According to optB86b-vdW, a bilayer of PtSSe (Se-Pt-S from the bottom) on H-MoTe2 in AbA AbC stacking (bottom-up stacking notation, uppercase anions, strained into a commensurate 1×1 cell) (remark: not checked against measurements; sensitive to the choice of valence shells) has a ΔE relative to AbA BcA stacking of 93.15 meV per unit cell and a perpendicular distance between facing atomic planes of neighbouring layers of 3.961 angstrom.